{"compound": "reaction Rh(CH2CHCH2)* + O* → Rh(CH2CHCH)* + OH* on the Rh(211) surface", "method": "harmonic transition-state theory on optB88-vdW//rev-vdW-DF2", "remark": "the same calculation in rev-vdW-DF2 missed its lab check on barriers", "log10 of the forward rate constant in s⁻¹ at 200 °C, per site at unit coverages": 0.4, "log10 of the forward rate constant in s⁻¹ at 300 °C, per site at unit coverages": 2.5, "log10 of the forward rate constant in s⁻¹ at 400 °C, per site at unit coverages": 4.0, "log10 of the reverse rate coefficient in s⁻¹ per surface site at 300 °C, for unit coverages of the reacting species": 1.5}